Computed values

When interstitial H in loosely packed, low-density amorphous InGaZnO4 (5.53 g/cm³) (S3 (168-atom structural model)) is calculated with HSE06 (relaxed in HSE06) (remark: a learned potential made the glass; not checked against measurements; the RPA puts such levels lower in energy), the transition level below conduction band (+1/-1, between each charge's most stable site, counting only the hydride at -1) is -0.75 eV and the transition level below conduction band (+1/-1, between each charge's most stable site) is -0.47 eV.
When interstitial O in amorphous In-Ga-Zn oxide (In:Ga:Zn = 10:1:1) (at a site where it rests at charge 0 as a peroxide ion, with O bonded to In at 2.29 Å, In at 2.37 Å, and O bonded to Zn at 2.07 Å, In at 2.18 Å, In at 2.30 Å) is calculated with HISS (remark: a learned potential made the glass; not checked against measurements, and a related check on crystals missed; a single hole may be bound too weakly; one site in one model), the transition level below conduction band (0/-1) is 1.17 eV, the transition level below conduction band (-1/-2) is 1.00 eV, the transition level above valence band (0/-1) is 1.81 eV and the transition level above valence band (-1/-2) is 1.98 eV.
When hydrogen interstitial defect in a-In-Ga-O, In/Ga = 1/1 (S6 (180-atom structural model)) is calculated with HSE06 (relaxed in HSE06) (remark: a learned potential made the glass; not checked against measurements; the RPA puts such levels lower in energy), the transition level below conduction band (+1/-1, between each charge's most stable site, counting only the hydride at -1) is -0.95 eV and the transition level below conduction band (+1/-1, between each charge's most stable site) is -0.68 eV.
We ran HISS on Cl on O's site in amorphous In-Ga-Zn oxide (In:Ga:Zn = 2:3:1) (at an O site originally bonded to Ga at 1.87 Å, Ga at 2.04 Å, In at 2.26 Å, In at 2.41 Å) (remark: a learned potential made the glass; not checked against measurements; one site in one model; may include the glass's own relaxation) and found that its transition level below conduction band (+1/-1) is -0.54 eV.
We ran HSE06 (relaxed in HSE06) on O_i defect in amorphous In-Ga-Zn oxide, cation ratio In:Ga:Zn = 2:1:1 (at a site where it rests at charge 0 as a peroxide ion, with O bonded to In at 2.25 Å, In at 2.30 Å, In at 2.63 Å, and O bonded to In at 2.18 Å, In at 2.29 Å, In at 2.30 Å) (remark: a learned potential made the glass; not checked against measurements, and a related check on crystals missed; one site in one model; includes a lasting rearrangement of the glass) and found that its transition level below conduction band (0/-1) is 0.68 eV, its transition level below conduction band (-1/-2) is 1.43 eV, its transition level above valence band (0/-2) is 1.27 eV, its transition level above valence band (0/-1) is 1.65 eV and its transition level above valence band (-1/-2) is 0.89 eV.
When N occupying the oxygen site in amorphous 1:4:1 In-Ga-Zn oxide (site: O, original bonds: O–Ga 1.88 Å, O–Ga 1.89 Å, O–Ga 2.00 Å) is calculated with DD-PBE0 (remark: a learned potential made the glass; not checked against measurements, and a related check on crystals missed; a single hole may be bound too weakly; one site in one model; may include the glass's own relaxation), the transition level below conduction band (0/-1) is 2.11 eV and the transition level above valence band (0/-1) is 2.05 eV.
We ran r²SCAN on oxygen vacancy in amorphous In–Ga–Zn–O (In:Ga:Zn = 4:1:1) (S3 (174-atom structural model)) (remark: a learned potential made the glass; not checked against measurements; the RPA puts such levels lower in energy; the neutral vacancy may ionise in a larger cell) and found that its transition level below conduction band (+2/0, between each charge's most stable site) is -0.50 eV.
We ran HSE06 (relaxed in HSE06) on O_i defect in amorphous In-Ga-Zn oxide, cation ratio In:Ga:Zn = 3:1:1 (site giving a peroxo group in the 0 state, bound through one O to two In at 2.11 and 2.11 Å and through the other to Zn at 2.06 Å and In at 2.15 Å) (remark: a learned potential made the glass; not checked against measurements, and a related check on crystals missed; one site in one model; a lower form of another sort isn't counted) and found that its transition level below conduction band (0/-1) is 0.22 eV, its transition level below conduction band (-1/-2) is 1.43 eV, its transition level above valence band (0/-1) is 2.10 eV and its transition level above valence band (-1/-2) is 0.88 eV.
We ran DD-PBE0 on interstitial O in amorphous In-Zn oxide (In:Zn = 1:1) (at a site where it rests at charge 0 as a peroxide ion, with O bonded to Zn at 2.12 Å, In at 2.19 Å, and O bonded to In at 2.25 Å, In at 2.34 Å, In at 2.55 Å) (remark: a learned potential made the glass; not checked against measurements, and a related check on crystals missed; one site in one model; includes a lasting rearrangement of the glass) and found that its transition level below conduction band (0/-2) is 0.67 eV and its transition level above valence band (0/-2) is 1.93 eV.
We ran HSE06 (relaxed in HSE06) on oxygen interstitial defect in a-In-Ga-O, In/Ga = 2/1 (site relaxing to an O–O peroxide dimer in the 0 charge state, with neighbors Ga at 1.90 Å and In at 2.28 Å on one end, Ga at 1.89 Å and In at 2.48 Å on the other) (remark: a learned potential made the glass; not checked against measurements, and a related check on crystals missed; the RPA puts such levels lower in energy; one site in one model; the glass itself moved as HSE06 relaxed it) and found that its transition level below conduction band (0/-2) is 0.73 eV.
When a peroxide defect (q = +2) formed by hole self-trapping in amorphous In-Ga oxide with In:Ga = 1:5 (on atoms within a few angstroms of one oxygen site at the valence band top, originally bonded to gallium atoms at 1.84, 1.89 and 1.95 Å) is calculated with r²SCAN (remark: a learned potential made the glass; not checked against measurements, and a related check on crystals missed; one site in one model), the transition level below conduction band (+2/0) is 1.81 eV and the transition level above valence band (+2/0) is 0.23 eV.
We ran HSE on nitrogen incorporated in place of oxygen in an amorphous In-Ga-O network (In-to-Ga ratio of 1 to 2) (average over 3 sites with 1 In and 2 Ga in the first shell of the replaced oxygen) (remark: a learned potential made the glass; not checked against measurements, and a related check on crystals missed; a single hole may be bound too weakly) and found that its transition level below conduction band (+1/0) is 1.06 eV, its transition level below conduction band (0/-1) is 0.79 eV, its transition level above valence band (+1/0) is 1.81 eV and its transition level above valence band (0/-1) is 2.07 eV.